Computed values

Formula	System	Functional	Remark	Result
AlH2(iPr-amd) adsorbed on Al-terminated θ-CuAl2(001)	iPr-amd: N,N'-diisopropylacetamidinate	rev-vdW-DF2	-	ΔE_ZPE,ads 0.01 eV; Bader net charge Q_ads -1.86 e; work function change upon adsorption at one adsorbate per 1.83 nm² -0.65 eV; wavenumber of the stiffest harmonic adsorbate mode 3026 1/cm
BH2N(CH3)2_ads on molybdenum (321)	-	rev-vdW-DF2	-	ΔE_ZPE,ads -0.01 eV; Bader net charge Q_ads -0.61 e; work function change upon adsorption at one adsorbate per 1.11 nm² -0.62 eV; wavenumber of the stiffest harmonic adsorbate mode 3013 1/cm
TiCpCl3 adsorbed on Si-terminated C54-TiSi2(111)	-	rev-vdW-DF2	-	ΔE_ZPE,ads 0.01 eV; Bader net charge Q_ads -0.20 e; work function change upon adsorption at one adsorbate per 1.36 nm² -0.37 eV; wavenumber of the stiffest harmonic adsorbate mode 3162 1/cm
AlBrCl2 adsorbate on the Al/Sc-terminated Al3Sc(111) facet	-	rev-vdW-DF2	-	ΔE_ZPE,ads 0 eV; Bader net charge Q_ads -1.02 e; work function change upon adsorption at one adsorbate per 1.16 nm² 0.61 eV; wavenumber of the stiffest harmonic adsorbate mode 492 1/cm
Ru(C6H6)(chd) adsorbed on Ru(0001)	chd: 1,3-cyclohexadiene	rev-vdW-DF2	-	ΔE_ZPE,ads -0.08 eV; Bader net charge Q_ads -0.04 e; work function change upon adsorption at one adsorbate per 1.59 nm² -1.20 eV; wavenumber of the stiffest harmonic adsorbate mode 3079 1/cm
adsorbed HCHO on Al-terminated Al3Ti(110)	-	rev-vdW-DF2	-	ΔE_ZPE,ads 0.09 eV; work function change upon adsorption at one adsorbate per 1.4 nm² -0.11 eV; wavenumber of the stiffest harmonic adsorbate mode 2966 1/cm
CH3OH_ads on rhodium (211)	-	rev-vdW-DF2	-	ΔE_ZPE,ads 0.04 eV; Bader net charge Q_ads 0.04 e; work function change upon adsorption at one adsorbate per 1.07 nm² -0.48 eV; wavenumber of the stiffest harmonic adsorbate mode 3364 1/cm
SiI3N(C(CH3)(NCH(CH3)2))(CH(CH3)2) adsorbed on Co/Si-terminated CoSi2(110)	-	rev-vdW-DF2	a lower, chelated state may have been missed	ΔE_ZPE,ads -0.03 eV; Bader net charge Q_ads 0.11 e; work function change upon adsorption at one adsorbate per 1.62 nm² -0.58 eV; wavenumber of the stiffest harmonic adsorbate mode 3058 1/cm
adsorbed SiO on Al-terminated Al3Ta(110)	-	rev-vdW-DF2	-	ΔE_ZPE,ads 0.03 eV; Bader net charge Q_ads -1.87 e; work function change upon adsorption at one adsorbate per 1.4 nm² 0.17 eV; wavenumber of the stiffest harmonic adsorbate mode 519 1/cm
CH4 adsorbed on Al-terminated RuAl(100)	-	rev-vdW-DF2	-	ΔE_ZPE,ads 0.02 eV; Bader net charge Q_ads -0.03 e; work function change upon adsorption at one adsorbate per 1.07 nm² -0.05 eV; wavenumber of the stiffest harmonic adsorbate mode 3056 1/cm
SiI2(ads) on TiSi(210) (Si-term., b < c < a)	-	rev-vdW-DF2	a bond is so stretched that an adsorbate may be little more than its pieces	ΔE_ZPE,ads 0.02 eV; Bader net charge Q_ads -0.85 e; work function change upon adsorption at one adsorbate per 0.97 nm² 0.10 eV; wavenumber of the stiffest harmonic adsorbate mode 280 1/cm
SiCl3F adsorbed on Si-terminated hexagonal MoSi2(10-11)	-	rev-vdW-DF2	-	ΔE_ZPE,ads 0.02 eV; Bader net charge Q_ads -0.04 e; work function change upon adsorption at one adsorbate per 1.07 nm² 0.06 eV; wavenumber of the stiffest harmonic adsorbate mode 900 1/cm
NO adsorbed on Si-terminated Mo3Si(110)	-	rev-vdW-DF2	-	ΔE_ZPE,ads 0.07 eV; Bader net charge Q_ads -0.48 e; work function change upon adsorption at one adsorbate per 1.35 nm² 0.22 eV; wavenumber of the stiffest harmonic adsorbate mode 1693 1/cm
EtCpH* on Ir(111)	EtCpH: 1-ethylcyclopentadiene	rev-vdW-DF2	-	ΔE_ZPE,ads 0.01 eV; Bader net charge Q_ads -0.12 e; work function change upon adsorption at one adsorbate per 1.03 nm² -1.07 eV; wavenumber of the stiffest harmonic adsorbate mode 3074 1/cm
CH2NH adsorbed on Si-terminated PtSi(011) (axes b < a < c)	-	rev-vdW-DF2	-	ΔE_ZPE,ads 0.07 eV; Bader net charge Q_ads -1.23 e; work function change upon adsorption at one adsorbate per 1.58 nm² -0.40 eV; wavenumber of the stiffest harmonic adsorbate mode 3460 1/cm
cyclo-CH2CH2CH2CH2CH2/NiAl(110) (Al/Ni termination)	-	rev-vdW-DF2	-	ΔE_ZPE,ads -0.01 eV; Bader net charge Q_ads -0.08 e; work function change upon adsorption at one adsorbate per 0.94 nm² -0.24 eV; wavenumber of the stiffest harmonic adsorbate mode 2990 1/cm